Calculations on P on Si's site with added H near the interface of HfO2/SiO2 on Si0.75Ge0.25(001) strained to Si (3.1 Å into the Si0.75Ge0.25 from interface 1, the upper (001) face of Si0.75Ge0.25 against SiO2) with HISS (remark: one site in one model; a metastable level in HSE06; the passivant doesn't stay bonded at the defect; its depth differs with its charge; the same calculation in HSE06 missed its lab check) yield an energy of the +2/+1 transition level relative to the valence-band edge of Si0.75Ge0.25 of 0.28 eV.
Calculations on interstitial H at the interface between SiO2 and Si0.75Ge0.25(001) strained to the Si lattice (depth of 0.4 Å in amorphous SiO2 from interface 1, 1 Si neighbor(s) in charge state +1, 1 Si neighbor(s) in charge state -1) with TASK (remark: one site in one model; includes a wider rearrangement of the stack; the same calculation in HSE06 missed its lab check) yield an energy of the +1/-1 transition level relative to the valence-band edge of Si0.75Ge0.25 of 0.58 eV.